DFT results

We ran DFT-PBEsol on ThAgLiTl₂O₄ (Cm) and found that its bulk modulus B0 is 36 GPa.

When intermetallic Sr₄Zn (I4/m) is calculated with PET-OMAD-S (machine-learned potential), the bulk modulus B0 is 14 GPa.

When SnGe₃Si₆ (Imm2) is calculated with PET-MAD-S 1.6 (machine-learned potential), the bulk modulus B0 is 76 GPa.

We ran PET-OMAD-S (machine-learned potential) on the tungsten molybdenum silicide WMoSi₂ (P4mm) and found that its bulk modulus B0 is 221 GPa.